First-principles data

- rhombohedral ZrGeSi2O8 (R3m, rhombohedral): rigid-ion Morse (force field) (remark: without LO-TO splitting) highest phonon wavenumber at q = 0 (without LO–TO splitting) 1163 cm⁻¹
- orthorhombic tungsten silicide (WSi2) (Immm, orthorhombic), lattice fixed to that of TiSi2: PBEsol DOS near EF (about ±0.2 eV) 0.310 states/eV per atom, average Fermi velocity 5.894 10⁵ m/s
- rhombohedral carbon (C) (R-3m, rhombohedral), initial space group R-3m, form 1: LDA ΔE relative to P63/mmc 5.44 meV atom⁻¹
- hexagonal LaPtSb (P-6m2, hexagonal): PBEsol volumetric mass density 10.22 g/cm³, mean nearest-neighbour distance 2.863 angstrom, cell parameter a 4.543 angstrom, lattice parameter c 4.141 angstrom, average La-site bond length (12 nearest neighbors) 3.342 angstrom
- orthorhombic ordered Ge0.5Si0.5O2 (Cmmm, orthorhombic), +2.4% strain applied along the [100] axis: PBEsol minimum optical phonon frequency ω_min at the Γ point (imaginary modes negative) 186.2 cm⁻¹, mean high-frequency relative permittivity 3.950
- Pb2ZrTiO6 (Pmm2): SevenNet-0 (machine-learned potential) average volume per atom 14.5 Å3/atom
- trigonal ordered Si0.5Ge0.5 (P3m1, trigonal), under biaxial strain of +2% in the (10-10) plane, other dimensions fixed: GFN1-xTB (tight binding) (remark: doubtful: the gap is so narrow that the bands may be inverted) electron effective mass 0.34 m_0
- hexagonal cadmium(II) sulfide (CdS) (P-6m2, hexagonal): PBE+D3+SOC (remark: doubtful: it includes the strain energy of another functional's geometry) E − EZB 309.9 meV atom⁻¹
- zinc-blende CdTe (F-43m): PBE computed min. direct gap 0.576 eV [experiment: band gap 1.49 eV (300 K)]
- rhombohedral FePO3 (R3m, rhombohedral): CHGNet 0.3.0 (machine-learned potential) (remark: doubtful: it relaxed to a cell whose proportions differ from the given one's by over 8%) average volume per atom 15.9 Å3/atom
- tetragonal Cr2Tl (I4/mmm, tetragonal): LDA average volume per atom 14.3 Å3/atom
- trigonal WHfSTe3 (P-3m1, trigonal), lattice fixed to that of WMoSTe3: r2SCAN computed E_gap 0.00 eV
- trigonal Zn6SSe3Te2 (P3m1, trigonal): LDA (VWN) (remark: doubtful: the gap is so narrow that the bands may be crossed or inverted) computed min. direct gap 0.115 eV
- rhombohedral ordered Mg2Si0.5Ge0.5 (R-3m, rhombohedral), (0001)-plane biaxial strain: +1.6%: PET-MAD-S 1.6 (machine-learned potential) minimum optical phonon frequency ω_min at the Γ point (imaginary modes negative) 109.7 cm⁻¹
- NbW2MoC4 (Cmm2): MACE-MPA-0 (machine-learned potential) bulk modulus B0 404 GPa
- orthorhombic ordered Sn0.125Si0.875 (Pmm2, orthorhombic): PET-OMAD-S (machine-learned potential) average volume per atom 21.5 Å3/atom